At the DFT (r2SCAN) level, H trapped at a vacancy of N in TaN (P-62m) (H next to 5 Ta and 2 N) (remark: rough, from a coarse k-mesh) shows a relaxation volume of -0.4 Å³. At the DFT (r2SCAN) level, the Cl_i defect in AlNi (Pm-3m, no. 221) (lowest-energy site, Cl coordinated by 2 Ni and 2 Al) (remark: rough, from a coarse k-mesh) shows a relaxation volume of 25.8 Å³. At the DFT (r2SCAN) level, Cl on Al's site in Al3Nb (I4/mmm) (the 2b Al site, D022 structure) shows a relaxation volume (256-site supercell) of 3.5 Å³, a distance from the defect atom to the nearest Nb atom of 2.68 Å and a Bader charge of the Cl defect atom of -0.92 e. At the DFT (r2SCAN) level, the Cl_i defect in Al2Sc (Fd-3m, no. 227) shows a relaxation volume (192-site supercell) of 24.9 Å³ and a distance from the defect atom to the nearest Al atom of 2.26 Å. At the DD-r²SCAN level, a vacancy of Hf next to a vacancy of O in monoclinic HfO2 (P21/c) (in its lowest form at each charge) (remark: not checked against measurements) shows a relaxation volume (charge -2, Fermi level at the valence band top) of 5.6 Å³, a relaxation volume (charge -2, Fermi level at the conduction band bottom) of 3.1 Å³, a slope of the formation energy with tensile biaxial strain in the (001) plane (charge -2, Fermi level at the valence band top) of -118 meV/% and a slope of the formation energy with tensile strain under uniaxial stress along [100] (charge -2, Fermi level at the valence band top) of -106 meV/%. At the DFT (r2SCAN) level, the Mg_Al defect in wurtzite AlN (P63mc, no. 186) (energetically preferred configuration in each charge state) (remark: not checked against measurements) shows a relaxation volume (charge 0) of 4.8 Å³, a slope of the formation energy with tensile biaxial strain in the (001) plane (charge 0) of -184 meV/% and a slope of the formation energy with tensile strain under uniaxial stress along [100] (charge 0) of -66 meV/%. According to hybrid DFT (HSE06), the Pt_Si defect in α-quartz O2Si (P3221, no. 154) (energetically preferred configuration in each charge state) (remark: not checked against measurements) has a relaxation volume (charge 0) of 24.8 Å³. At the DD-r²SCAN level, H_i–C_O in alpha-Al2O3 (energetically preferred configuration in each charge state) (remark: not checked against measurements) shows a relaxation volume (charge 0) of 6.4 Å³. According to hybrid DFT (HSE06), the Co_Ga defect in wurtzite GaN (P63mc, no. 186) (energetically preferred configuration in each charge state) (remark: not checked against measurements) has a relaxation volume (charge +1, Fermi level at the valence band top) of -0.1 Å³, a relaxation volume (charge +1, Fermi level at the conduction band bottom) of 6.0 Å³, a slope of the formation energy with tensile biaxial strain in the (001) plane (charge +1, Fermi level at the valence band top) of -24 meV/% and a slope of the formation energy with tensile strain under uniaxial stress along [100] (charge +1, Fermi level at the valence band top) of -8 meV/%. According to DFT (r2SCAN), the Nb_Al defect in L12 Al3Sc (Pm-3m, no. 221) (remark: not checked against measurements) has a relaxation volume of 7.5 Å³, a slope of the formation energy with tensile biaxial strain in the (001) plane (minimum over orientations) of -96 meV/%, a slope of the formation energy with tensile biaxial strain in the (001) plane (maximum over orientations) of -18 meV/%, a slope of the formation energy with tensile strain under uniaxial stress along [100] (minimum over orientations) of -73 meV/% and a slope of the formation energy with tensile strain under uniaxial stress along [100] (maximum over orientations) of -7 meV/%. At the DFT (r2SCAN) level, off-center C on the Mo site in Al8Mo3 (C2/m, no. 12) (Wyckoff position 2a of Mo, monoclinic cell with β = 101°) (remark: another form has nearly the same energy) shows a relaxation volume (220-site supercell) of -3.2 Å³, a distance from the defect atom to the nearest Al atom of 2.02 Å and a displacement of the C defect atom from the center of its site of 1.22 Å. At the DFT (r2SCAN) level, Sn on Ru's site in hcp Ru (P63/mmc) (remark: the same calculation in PBEsol missed its lab check) shows a relaxation volume of 5.9 Å³, a slope of the formation energy with tensile biaxial strain in the (001) plane of -128 meV/% and a slope of the formation energy with tensile strain under uniaxial stress along [100] of -47 meV/%. According to DFT (PBEsol), the In_Si defect in B20 CoSi (remark: not checked against measurements) has a relaxation volume of 9.7 Å³, a slope of the formation energy with tensile biaxial strain in the (001) plane of -177 meV/% and a slope of the formation energy with tensile strain under uniaxial stress along [100] of -64 meV/%. According to DFT (r2SCAN), He hopping between interstitial positions in Si2Ti (Fddd, no. 70) (highest saddle point for 3D diffusion, He coordinated by 4 Si and 2 Ti, host Si displaced from lattice sites) (remark: rough, from a coarse k-mesh) has a relaxation volume of 12.6 Å³. At the DFT (r2SCAN) level, off-center N on the V site in Si2V (P6222, no. 180) (remark: another form has nearly the same energy) shows a relaxation volume (243-site supercell) of 4.6 Å³, a distance from the defect atom to the nearest Si atom of 1.71 Å, a displacement of the N defect atom from the center of its site of 1.32 Å and a Bader charge of the N defect atom of -2.11 e. According to DD-r²SCAN, Va_La–N_O in hexagonal La2O3 (energetically preferred configuration in each charge state) (remark: not checked against measurements) has a relaxation volume (charge +1, Fermi level at the valence band top) of 2.7 Å³ and a relaxation volume (charge +1, Fermi level at the conduction band bottom) of 3.2 Å³.